First-principles data

CoSbS (P213) / PW91 / computed lowest direct bandgap: 0.701 eV; vs experimental value: CoSbS (pararammelsbergite type, Pbca): band gap = 0.5 eV (thermal gap, from data above 600 K, resistivity vs temperature)
InCl3 (indium trichloride), two-dimensional (2D) nanosheet / BLYP / computed lowest direct bandgap: 3.253 eV